CsVO(SO4)2 (P2_1/c, no. 14) by DFT (r2SCAN) -> elastic constant (C44) 25.6 GPa, elastic constant (C55) 12.2 GPa, elastic constant (C66) 7.7 GPa, elastic constant (C15) -1.7 GPa, elastic constant (C25) 1.0 GPa, elastic constant (C35) 0.1 GPa
InTe3 (Cmcm, no. 63) by r2SCAN+rVV10 -> reflectance (450 nm) 58 %, reflectance (550 nm) 64 %, reflectance (633 nm) 66 %, reflectance (650 nm) 66 %
ZnP2S6 (C2/c, no. 15) by DFT (r2SCAN) -> nearest neighbours (P–S) 1.98 Å, nearest neighbours (Zn–S) 2.32 Å
AlNbO4 (C2/m) by DFT (r2SCAN) -> energy above hull 14 meV/atom, cohesive energy 6.64 eV/atom, density 4.33 g/cm³